Computed values

formula; space group; case; method; remark; result
ScAl7N8; Cm; Si on Al's site, an ordered alloy, on the 4b site with 4 N neighbours at a mean 1.89 Å; HSE06; "a lower state may be missing; a charge may not be stable; this method missed its lab check on levels"; "no-phonon line energy for hole trapping by the defect in charge state 0 5.16 eV; relaxation energy for hole capture in charge state 0 1.23 eV; average phonon energy for hole capture in charge state 0 76 meV; Huang–Rhys factor S (lower bound, hole capture, q = 0) 16.1; classical barrier for nonradiative hole capture in charge state 0 3.13 eV; PL peak position for radiative hole capture by the 0 charge state 3.93 eV"
Ga-doped ZnO (P63mc, 2.78% of Zn sites substituted, 1.2×10²¹ cm⁻³); -; non-SOC calculation, ordered array of neutral impurities, host at its undoped r2SCAN lattice constants; r2SCAN; not checked against measurements; Fermi level relative to the conduction band minimum 1.218 eV
a-Ga2O3; -; "Ga atom (neighbours O at 1.79, 1.85, 1.90 and 1.93 Å; nearest metal Ga at 2.71 Å; 3.42 Å from the defect) at an O vacancy (charge +2; the missing O was bonded to 3 Ga; nearest metals Ga at 1.8 Å, Ga at 2.2 Å, Ga at 2.4 Å, Ga at 2.4 Å and Ga at 3.2 Å)"; r2SCAN; "such values missed their lab check; a learned potential made the glass; includes a lasting rearrangement of the glass"; "nuclear quadrupole coupling constant C_Q of ⁷¹Ga 24.4 MHz; asymmetry parameter η of the electric field gradient tensor 0.64"
clean tungsten (110) surface; -; "reaction HfCl4 → HfCl3* + Cl* at a full inhibitor layer of C6H6 (bound by C6H6 → C6H5* + ½ H2; 2.7 per nm²), supercell area 1.48 nm², p_gas = 10 Pa"; transition-state theory on rev-vdW-DF2//r2SCAN+rVV10; "not checked against measurements; from a constrained structure, not a true saddle; the top may be a constrained point on the way into the layer; with estimated vibrations"; "Arrhenius parameter Ea for the rate constant from the adsorbed state at 250 °C 0.24 eV; decadic logarithm of the rate coefficient in s⁻¹ for reaction out of the adsorbed state at 250 °C 10.8; log10 of the backward rate constant (s⁻¹) at 250 °C 12.2; log10(forward TOF / s⁻¹) at 250 °C, without the back reaction 1.1"
Co at the fcc Cu Σ5 (210)[001] symmetric tilt GB; -; solute coverage of one atom per 0.86 nm²; r2SCAN; this method missed its lab check; segregation energy at the preferred site with respect to the substitutional position in bulk Cu (negative = exothermic) -0.01 eV
α-Al2O3(0001), hydroxylated, 15.3 bridging OH groups/nm²; -; reaction O-H* + Ir(acac)3 → O-Ir(acac)2* + Hacac (first ligand exchange), surface supercell of 1.37 nm²; ωB97M-V//r2SCAN+rVV10; "r2SCAN+rVV10 missed its lab check on barriers; a higher saddle may lie on the way"; maximum uphill energy along the full pathway through desorption, from any state to any later one 3.06 eV
Cu2O(100) with 5.6 bridging OH/nm² (model of native copper oxide); -; reaction O-H* + Ru(C6H6)(chd) → O-Ru(C6H6)(chd·H)* (Ru(C6H6)(chd) = (benzene)(1,3-cyclohexadiene)ruthenium), supercell area of 1.43 nm²; r2SCAN+rVV10; -; "Bader charge of the reacting O atom at the transition state -1.10 e; Bader charge of the reacting H atom at the transition state 0.11 e; Bader charge of the reacting Ru atom at the transition state 0.81 e; Bader charge of the reacting C atom at the transition state -0.05 e"
aqueous conversion of [Te(C3H2O4)(OH)5]⁻ (octahedral, singlet, ligand bound by 1 carboxyl O) to [TeO(C3H2O4)(OH)3]⁻ (octahedral, singlet, ligand bound by 2 carboxyl O); -; "balanced by liquid water; ligand, in any protonation state: malonate"; r2SCAN-D4/SMD//B3LYP-D4 with no outer waters; not checked against measurements; ΔG°(25 °C) 9.7 kJ/mol
hexagonal SiC (4H, P6₃mc) with 1.0×10²¹ N atoms/cm³ occupying 2.08% of the Si positions; -; neutral dopant in a periodic supercell, hexagonal site with 4 C neighbors, undoped r2SCAN lattice parameters, 3m site symmetry, without SOC; TASK on r2SCAN geometries; "not checked against measurements; another form is close in energy, and other methods may prefer it"; "theoretical mean energy of the lowest minority-spin impurity band in the gap (above the valence band edge) 0.28 eV; theoretical bottom of the lowest minority-spin impurity band in the gap (above the valence band edge) 0.10 eV; theoretical top of the lowest minority-spin impurity band in the gap (above the valence band edge) 0.50 eV; occupancy f of the lowest minority-spin impurity band (IB) in the gap 100 %; share on N of the lowest minority-spin impurity band in the gap 20 %; lowest minority-spin in-gap IB weight on N's neighbors 27 %"
reactant complex of the gas-phase addition MoO2(acac)2 + H2O → MoO(acac)2(OH)2; -; "singlet; acac: acetylacetonate"; ωB97X-D3(BJ); -; "S − S(separated reactants) at 298 K and 1 bar -125.5 J/(mol K); Hirshfeld group charge Q of the atoms originating from the first reactant 0.06 e"
TiF2_ads → TiF_ads + F_ads on silicon-terminated TiSi2(111) with the C54 structure; -; -; rev-vdW-DF2; -; "breaking Ti-F bond distance at the TS 2.78 Å; rigid-slab imaginary frequency at the first-order saddle point, given as a positive number 57 cm-1; q_Bader(ads) at the TS -0.08 e; ZPE correction to the forward barrier -0.01 eV"
Cl substituting for Rh at the Σ3 (111)[1-10] symmetric tilt grain boundary in CsCl-type RhAl; -; one solute atom per 0.61 nm²; r2SCAN; "not checked against measurements; a lower, rearranged form isn't counted; the fracture surfaces are metastable"; "effect of solute on work of separation, per solute atom, Rice-Wang (positive = cohesion-enhancing, negative = embrittling), ground-state solute site on either fracture surface -4.18 eV; solute-induced change in work of separation, with the solute at its most stable site on either fracture surface -1.09 J/m^2; segregation energy at the free surface for the solute in its preferred site on either fracture surface, zero at a substitutional site in bulk RhAl (negative = segregates) -6.37 eV"